Simulation summary

At the DFT (r2SCAN) level, MoCo2Pt [#119] shows a mean Mo Bader volume of 12.9 Å³, a mean Co Bader volume of 10.9 Å³ and a mean Pt Bader volume of 17.5 Å³. At the DFT (r2SCAN) level, LuTi2Ga4 [#139] shows a V/N of 17 Å³ per atom.